Calculated properties

Ta₂O₃F₃ (Pmmn); r2SCAN meta-GGA; formation energy -3.23 eV/atom
InZr2Te4 (P2/m); isotropic Eliashberg theory in r2SCAN; isotropic Migdal–Eliashberg critical temperature 0.6 K
Tl₂NiMnO₆ (R3), (01-12) surface plane; r2SCAN+U (remark: may be polar); E_surf 1.34 J/m2
NaY2Mg2AsS4 (C2/m); r2SCAN meta-GGA; ρ 3.54 g/cm3; decomposition energy ΔE_d (compound minus competing phases) 80 meV per atom; E_coh per atom 4.56 eV/atom
ThSb2O7 (Imma); HSE06 hybrid DFT; net magnetization 0.00 μB/atom
CuAl₄As₃Te₂ (I-4m2); r2SCAN meta-GGA; formation energy -0.53 eV/atom
TaWC₂ (P4/mmm); r2SCAN meta-GGA; ρ 15.04 g/cm3; decomposition energy ΔE_d (compound minus competing phases) 243 meV per atom; E_coh per atom 7.98 eV/atom; density of states at the Fermi energy 0.38 per eV per atom
TaPdPt2 (P21/m), (201) surface; r2SCAN meta-GGA; work function Φ 4.98 eV
AgGa3 (Pm-3m), (211) surface; r2SCAN meta-GGA; E_surf 0.37 J/m2
CuRhTe₂ (P-3m1); r2SCAN meta-GGA; r2SCAN square-wire resistivity ρ (w = 8 nm, T = 300 K) 58.3 μΩ·cm
Sn₅Sb₆ (R-3m); r2SCAN meta-GGA; formation energy 0.02 eV/atom
Al4As2S3 (Cc); r2SCAN+rVV10; atomic volume 22.4 A^3/atom
LiBe₂AlS₄ (I-42m), temperature: 300; Boltzmann equation in PET-MAD, on a structure that the potential relaxed and DFT didn't; wave-like tunneling fraction of κ_L at 300 K from the Boltzmann transport equation with a machine learning potential 0.40 %; four-phonon scattering fraction for heat-carrying phonons at 300 K (BTE, MLIP) 6.0 %; phonon mean free path at 50% cumulative lattice thermal conductivity at 300 K (BTE, machine-learning potential) 146.0 nm; lattice thermal conductivity along the a axis at 300 K from the Boltzmann transport equation with a machine learning interatomic potential 39.11 W/mK; b-axis lattice thermal conductivity at 300 K (machine-learned interatomic potential, phonon BTE) 39.11 W/mK; c-axis lattice thermal conductivity at 300 K from the Boltzmann transport equation with a machine-learned potential 43.04 W/mK
trirutile Ta₂VO₆; HSE06 hybrid DFT; theoretical min. direct gap 1.63 eV; ρ 8.11 g/cm3; decomposition energy ΔE_d (compound minus competing phases) -47 meV per atom
Zr₆N₅ (C2/m), spin-orbit: if heavy; r2SCAN with the coupling to phonons; linear specific heat coefficient γ_el (r2SCAN, incl. any SOC correction) 17.72 mJ/(mol K²)
CuAl2-type Ta₂Ni (I4/mcm), (111) surface plane, no spin; r2SCAN meta-GGA; E_surf 2.95 J/m2
Dy2O3 (R-3c); r2SCAN meta-GGA; ρ 8.54 g/cm3; decomposition energy ΔE_d (compound minus competing phases) 50 meV per atom; vs experiment: Dy2O3 (Ia-3): density = 8.16 g/cm³
Li₂Ba₃Fe₄As₆ (C2/m); r2SCAN meta-GGA; maximum magnetic moment on an individual atom 3.04 Bohr magnetons; magnetisation μ_0M 0.00 T; energy of the lowest non-ferromagnetic order relative to the ferromagnetic state -333 meV per magnetic atom
Ca₇Ge₄Cl₂₈ (P-1); the Bethe-Salpeter equation (on r2SCAN's bands, from G0W0's gap); theoretical energy of the lowest optically active exciton (with E_g from G0W0) 5.03 eV
AlSiHSe (P-3m1); r2SCAN+rVV10; ρ 2.69 g/cm3; decomposition energy ΔE_d (compound minus competing phases) 64 meV per atom; E_coh per atom 3.78 eV/atom
antiperovskite Sc₃InN, (110) surface plane; r2SCAN meta-GGA; E_surf 1.86 J/m2
silicon carbide (R-3m); HSE06 hybrid DFT; theoretical VBM–CBM gap 1.13 eV; vs experiment: SiC (4H, P63mc): band gap = 3.26 eV (300 K)
RbNaAl₂(CN₂)₄ (P2₁2₁2); r2SCAN meta-GGA; κ_lat along the a axis at 300 K from the phonon Boltzmann equation in r2SCAN 2.05 W/mK; b-axis lattice thermal conductivity at 300 K from the Boltzmann transport equation with r2SCAN 2.31 W/mK; r2SCAN BTE lattice thermal conductivity along c at 300 K 1.54 W/mK; phonon MFP at 50% of cumulative κ_L at 300 K from the Boltzmann transport equation with r2SCAN 5.0 nm; direction-averaged phonon thermal conductivity of the isotopically pure crystal at 300 K from the Boltzmann transport equation with r2SCAN 1.98 W/mK; four-phonon scattering fraction for heat-carrying modes at 300 K from the Boltzmann transport equation with r2SCAN 23.3 %
Nb₄MoBeSi₂ (I4/mcm); r2SCAN meta-GGA; formation energy -0.51 eV/atom